Simulation summary

PBE run on HfZr3O8 (Pmm2) finished: lattice constant a = 3.617 Å, lattice constant b = 7.233 Å, lattice constant c = 5.278 Å, density = 6.976 g/cm³, mean distance to the nearest neighbour = 2.075 Å, shortest distance from Hf to its first shell of neighbours = 2.070 Å
PBEsol run on FeNi6Pt (P4/mmm) finished: lattice constant a = 3.549 Å, lattice constant c = 7.073 Å, density = 11.24 g/cm³, mean distance to the nearest neighbour = 2.466 Å